Calculated properties

formula  system  theory  remark  result
slab model of the orthorhombic Pca21 ZrO2 (001) surface (free-standing, 6 cation layers)  polar c axis, 1 O replaced by 2 Cl apiece on each surface per 27 Å² cell, faces labeled by the as-cut polarization  HSE06 on r²SCAN+rVV10 geometries  not checked against measurements; the film left that phase as it relaxed, and what it became depends on the search; the k-mesh can miss a band edge  ionisation energy (polarization's positive face) 8.44 eV; ionisation energy (polarization's negative face) 8.44 eV; electron affinity (polarization's positive face) 4.20 eV; electron affinity (polarization's negative face) 4.21 eV; computed band gap (counting any surface states) 4.2 eV
free-standing Hf0.5Zr0.5O2 slab (parent phase: tetragonal P42/nmc, orientation: (101), cation layers: 8)  alternating Hf/Zr planes, 2 F substituting for each of 4 O per 45 Å² per side, indexed to a 3.6 × 3.6 × 5.2 Å cell  one-shot HSE06 on r²SCAN+rVV10 orbitals and geometries  not checked against measurements; the film left that phase as it relaxed, and what it became depends on the search; the k-mesh can miss a band edge  ionisation energy (face with the higher vacuum level) 9.39 eV; ionisation energy (face with the lower vacuum level) 9.04 eV; electron affinity (face with the higher vacuum level) 4.28 eV; electron affinity (face with the lower vacuum level) 3.93 eV; computed band gap (counting any surface states) 5.1 eV